formula & case & theory & remark & result \\
\hline
non-crystalline InGaZnO$_{4}$ & O atom (bonded to 3 In and 1 Zn; 3.28 Å from the defect) at an O vacancy holding two H (charge +2; as one H on metal and a hydroxyl; the missing O was bonded to 1 Ga and 3 Zn; nearest metals Zn at 1.8 Å, Zn at 1.9 Å, Zn at 2.7 Å, Ga at 3.1 Å and In at 3.4 Å) & r2SCAN & not checked against measurements; a learned potential made the glass; without the cell's charged background, about 0.2 eV higher per unit of positive charge; with the core hole its sign may differ & initial-state O 1s binding-energy shift (relative to its element's mean in the defect-free film) 0.15 eV; initial-state O 1s binding-energy shift (relative to the same atom without the defect) 0.12 eV \\
gas-phase reaction Fe(mmp)3 → Fe(mmp)2 + mmp & mmp: 1-methoxy-2-methyl-2-propoxo & ωB97M-V//PBE0-D3(BJ) & not checked against measurements & bond dissociation enthalpy at 298 K 257.4 kJ/mol; Gibbs energy of reaction at 298 K and 1 bar 192 kJ/mol; Gibbs energy of reaction at 500 K and 1 bar 145 kJ/mol; Gibbs energy of reaction at 700 K and 1 bar 99 kJ/mol \\
amorphous Al$_{2}$O$_{3}$ film surface with an areal OH density of 7.2/nm² & inhibitor layer of trichloro(propyl)silane (bound by Si(nPr)Cl3 + H* → SiC3H7Cl2* + HCl), 1.11 nm² supercell & optB88-vdW//r²SCAN+rVV10 & r2SCAN+rVV10 missed its lab check on layers' densities and losses; one patch of a glass that a learned potential made; the slab has a lower form & reaction energy per added molecule (from 0 to 0.9 per nm²) -1.15 eV; reaction energy per added molecule (from 0.9 to 1.8 per nm²) -1.19 eV; reaction energy per added molecule (from 1.8 to 2.7 per nm²) -0.91 eV; reaction energy per added molecule (from 2.7 to 3.6 per nm²) -0.13 eV \\
the reaction Ru(acac)2(CO)2(g) + 25/2 O2(g) → Ru(s) + 12 CO2(g) + 7 H2O(g) & acac: acetylacetonate & ωB97M(2) with measured sublimation enthalpies & the same calculation in ωB97M-V missed its lab check & reaction enthalpy at 298 K -53.78 eV \\
the reaction chain-C6* → CCCC* + C2* on Al-terminated θ-CuAl2(001) & chain-C6: a chain of bare carbon atoms & harmonic transition-state theory on rev-vdW-DF2 & this method missed its lab check on barriers; the surface itself rearranges & log10 of the forward rate constant in s⁻¹ (200 °C) -2.7; log10 of the forward rate constant in s⁻¹ (300 °C) 0.0; log10 of the forward rate constant in s⁻¹ (400 °C) 1.9; log10 of the backward rate constant in s⁻¹ (300 °C, per site at unit coverages) 2.8 \\
interstitial H in amorphous In-Ga oxide (In:Ga = 2:1) & 180-atom sample no. 6, Fermi level at the conduction band minimum, against ½H2 & r2SCAN & a learned potential made the glass; not checked against measurements & formation energy at the most stable site (charge +1) -1.38 eV; formation energy at the most stable site (charge -1, counting only the hydride at -1) 0.94 eV; formation energy at the most stable site (charge -1, as a hydroxyl beside two trapped electrons) 0.10 eV \\
the gas-phase dissociative ionization e⁻ + SiCl(OH)2 → Si(OH)2 + Cl⁺ + 2 e⁻ & - & CCSD(T)//ωB97X-D3(BJ) & not checked against measurements & thermochemical threshold energy at 0 K 15.56 eV \\
Ga-Zn-O in the amorphous phase (Ga:Zn at. ratio 1:2) & O vacancy holding one H (charge 0; as H on metal; the missing O was bonded to 1 Ga and 3 Zn; nearest metals Ga at 1.8 Å, Zn at 2.1 Å, Zn at 2.2 Å, Zn at 3.0 Å and Ga at 3.3 Å) & r2SCAN & not checked against measurements; a learned potential made the glass; this form is never the stable one in HSE06 & standard deviation of the whole ESR pattern from In, Ga and H hyperfine splittings 4.1 mT; standard deviation of the whole ESR pattern from In, Ga and H hyperfine splittings (without the nucleus that adds most) 2.6 mT; participation ratio of the spin (as a share of a cell of about 160 atoms) 0.039 \\
electron-induced heterolysis WF(OH) → WF⁺ + OH⁻ in the gas phase & - & CCSD(T)//ωB97X-D3(BJ) & not checked against measurements; a ground state's spin is unsure & thermochemical threshold energy at 0 K 11.64 eV \\
amorphous SiO$_{2}$ film surface with an areal OH density of 4.1/nm² & reaction [C4H9O3P]H* + Mo(NtBu)2(NMe2)2 → [C4H9O3P]Mo(NtBu)2(NMe2)* + HNMe2 (Mo(NtBu)2(NMe2)2 = bis(tert-butylimido)bis(dimethylamido)molybdenum) at a full inhibitor layer of butylphosphonic acid (bound by BuPO3H2 + OH* → PC4H10O3* + H2O; 3.4 per nm²), 1.45 nm² supercell & optB88-vdW//r²SCAN+rVV10 & not checked against measurements; from a constrained structure, not a true saddle; one patch of a glass that a learned potential made; the slab has a lower form & transition-state energy (relative to the separated reactants) -1.35 eV \\
the aqueous equilibrium [Fe(NH3)4(H2O)2]³⁺ + NH3 ⇌ [Fe(NH3)5(H2O)]³⁺ + H2O & - & r²SCAN-D4/SMD//B3LYP-D4 with no outer waters & the same calculation in ωB97M-V/SMD missed its lab check; the method's mean absolute error on like measurements is 8.8 log units & log10 of the binding constant at 25 °C 6.1 \\
(2×1) Si(001) at zero adsorbate coverage & reaction NH3(g) → NH2* + H* (dissociative adsorption) at facing atoms of two dimer rows (bare Si and bare Si), 2.36 nm² supercell & rev-vdW-DF2//r²SCAN+rVV10 & r2SCAN+rVV10 missed its lab check on barriers; the path was followed in a higher electronic state & activation barrier (from the adsorbed state) 1.11 eV; transition-state energy (relative to the separated reactants) -0.39 eV; reverse barrier 1.36 eV \\